According to optB88-vdW//r2SCAN+rVV10, the reaction O-H* + SnCl4 → O-SnCl3* + HCl on amorphous SiO$_{2}$ surface bearing 4.1 OH groups per nm² (1.45 nm² cell) (remark: not checked against measurements; one patch of a glass that a learned potential made; the slab has a lower form) has a reaction energy (from the separated reactants to the adsorbed products) of -0.13 eV, a reaction energy (from the separated reactants to the separated products) of 0.17 eV and a desorption energy of the gaseous product of 0.30 eV.

According to r2SCAN+rVV10//rev-vdW-DF2, the reaction cyclo[C(C(CH3)2)CHCHC(CH3)(O)CHCH]* → cyclo[C(C(CH2)(CH3))CHCHC(CH3)(O)CHCH]* + H* on Ru(10-11) (remark: not checked against measurements) has a reaction energy (each species adsorbed separately) of -0.58 eV.

According to r2SCAN+rVV10, the reaction [O]* + Ru(tmm)(CO)3 → [O]Ru(tmm)(CO)2* + CO (Ru(tmm)(CO)3 = tricarbonyl(trimethylenemethane)ruthenium) at a full inhibitor layer of acetic acid (bound by AcOH → C2H3O* + O* + ½ H2; 3.9 per nm²) on bare Mo(110) (1.54 nm² cell) (remark: not checked against measurements) has a reaction energy (from the separated reactants to the adsorbed products) of -0.05 eV.

According to rev-vdW-DF2, the surface reaction WO(N(CH$_{3}$)$_{2}$)(ads) → W(N(CH$_{3}$)$_{2}$)(ads) + O(ads) on W(110) (remark: this method puts whole depositions too far uphill) has a reaction energy (each species adsorbed separately) of 0.39 eV.

According to rev-vdW-DF2, the reaction CoHCl* + H* → CoCl* + H2* on Co(0001) (remark: this method puts whole depositions too far uphill) has a reaction energy (each species adsorbed separately) of 0.76 eV.

According to optB88-vdW//r2SCAN+rVV10, the reaction O-H* + Mo(NtBu)2(NMe2)2 → O-Mo(NtBu)2(NMe2)* + HNMe2 (Mo(NtBu)2(NMe2)2 = bis(tert-butylimido)bis(dimethylamido)molybdenum) at a full inhibitor layer of bis(dimethylamino)dimethylsilane (bound by SiMe2(NMe2)2 + H* → SiC4H12N* + C2H7N; 1.8 per nm²), less one molecule per cell, on amorphous Al2O3 with 7.2 OH per nm² (1.11 nm² cell) (remark: not checked against measurements; one patch of a glass that a learned potential made; the slab has a lower form) has a reaction energy (from the separated reactants to the adsorbed products) of -1.85 eV and a reaction energy (from the separated reactants to the separated products) of -1.54 eV.

According to rev-vdW-DF2, the splitting of surface-bound C$_{2}$H$_{2}$ into 2 surface-bound CH fragments on rhodium(111) with a pre-existing zinc coverage of 15.9 atoms per nm² (1.01 nm² cell) (remark: not checked against measurements) has a reaction energy (each species adsorbed separately) of 2.02 eV.

At the r2SCAN+rVV10//rev-vdW-DF2 level, the CH$_{3}$CH$_{2}$OH* + Cl* → CH$_{3}$CH$_{2}$O* + HCl* step on the (111) surface of Ir (remark: not checked against measurements) shows a reaction energy (each species adsorbed separately) of 1.38 eV.

At the HSE06-D3(BJ)//r2SCAN+rVV10 level, the reaction N-H* + SiH3(NSi2H6) → N-SiH2(NSi2H6)* + H2 on amorphous Si$_{3}$N$_{4}$ with surface densities of 4.3 NH$_{2}$ and 4.3 NH per nm² (1.16 nm² cell) (remark: not checked against measurements; its edge-sharing tetrahedra may be unusually reactive; one patch of a glass that a learned potential made; the slab has a lower form) shows a reaction energy (from the separated reactants to the adsorbed products) of -1.19 eV, a reaction energy (from the separated reactants to the separated products) of -1.08 eV and a desorption energy of the gaseous product of 0.11 eV.

According to rev-vdW-DF2//r2SCAN+rVV10, the etch step (*Ge)SiCl3 + Cl2(g) → *GeCl + SiCl4(g) (Cl2 breaking the last Si-Ge back bond; once the site has reacted with 2 Cl2; Ge in place of two of the site's Si neighbours) on Si(100)-(2×1) surface with every surface dimer terminated by one Cl per atom (1.18 nm² cell) (remark: not checked against measurements; includes the strain of a crowded layer) has a reaction energy (from the separated reactants to the separated products) of -3.67 eV.

According to optB88-vdW//r2SCAN+rVV10, the reaction Hf(OtBu)4 → C16H35HfO4* + H* (by C-H scission; Hf(OtBu)4 = tetrakis(tert-butoxo)hafnium) at a full inhibitor layer of pyridine (bound by pyridine → C5H4N* + ½ H2; 4.7 per nm²) on clean (111) facet of Cu (1.48 nm² cell) (remark: not checked against measurements; the inhibitors move aside, over an unknown barrier) has a reaction energy (from the separated reactants to the adsorbed products) of 1.88 eV.